* CsKSiH6 in F-43m, cubic: HSE06 cell length a 8.255 Å, mass density 2.434 g cm⁻³, average nearest-neighbor distance 1.907 Å, shortest nearest-neighbor distance 1.608 Å
* Hf2CrN3 in Immm, (001) surface, 13.8 Å film: r²SCAN E_surf 2.7 J/m2
* TlCl(001) surface in Fm-3m, cubic, slab thickness = 19.0 Å: HSE06 calculated bandgap 3.7 eV; vs observed: bulk TlCl (cubic, Pm-3m): band gap 3.2 eV
* Ta8Pt in I4/mmm, (100) surface, 9.6 Å film: PBEsol E_surf 3.4 J/m2
* Ga2Al3BSb4As2 in Cm, monoclinic: r²SCAN CBM effective mass 0.18 mₑ
* CuAu3InSb in R3m, rhombohedral: r²SCAN D(E) averaged from about 0.4 eV below to about 0.4 eV above E_F 0.291 states/eV per atom
* AgCu4(101) surface in P4/mmm, tetragonal, slab thickness = 10.6 Å: LDA E_vac − E_F 4.8 eV
* Mg3In2O6 in R3m, rhombohedral, Zn_In (5-fold site), 1/6 substitution: r2SCAN+rVV10 total spin magnetic moment of the cell 1 μB, maximum site-projected spin moment 0.651 μB